First-principles data

According to rev-vdW-DF2 with HSE06 band edges, B on Mo's site in α-MoO3 in Pnma (with the pure elements as reservoirs) (remark: not checked against measurements) has a defect formation enthalpy with the Fermi energy at midgap of 3.82 eV and an energetically most favorable charge state, Fermi level halfway between VBM and CBM of 1 e.

At the r2SCAN+rVV10 level, a short-circuited W(110)/Hf0.5Zr0.5O2(001)/W(110) capacitor with a polar Pca2_1 film (8 cation planes thick, ordered alloy, bcc W strained to fit the film, abrupt single-domain model, polarization counted from cubic fluorite, with Mo in place of all the outermost cations and 1 O added for each outermost cation at its top interface, polarized away from the top interface) (remark: not checked against measurements) shows an out-of-plane polarization at the film center normalized to the bulk value of 97 %.

According to HSE06, sodium incorporated on the beryllium sublattice in wurtzite BeO in P6_3mc, hexagonal has a Na–O nearest-neighbour bond length for charge +1 of 1.99 Å, an off-center displacement of Na (charge state +1) of 0.11 Å, a Na–O nearest-neighbour bond length for charge 0 of 1.98 Å, an off-center displacement of Na (charge state 0) of 0.11 Å, a Na–O nearest-neighbour bond length for charge -1 of 1.98 Å and an off-center displacement of Na (charge state -1) of 0.03 Å.

At the HSE06 on r2SCAN geometries level, Ni_Ga at the P core of the 90° Shockley partial dislocation in cubic GaP in F-43m, cubic (Burgers vector 1/6⟨112⟩, line along ⟨110⟩, glide plane (111), core structure: glide set, with the double-period reconstruction, one defect per 15.4 Å of line) (remark: not checked against measurements) shows a thermodynamically stable defect charge state at the core, midgap Fermi level of -2 e, a stable q (bulk site, EF − EV = Eg/2) of -1 e, a charge transition level ε(0/-1) in the bulk, relative to the VBM of 0.38 eV and a charge transition level ε(-1/-2) in the bulk, relative to the VBM of 1.64 eV.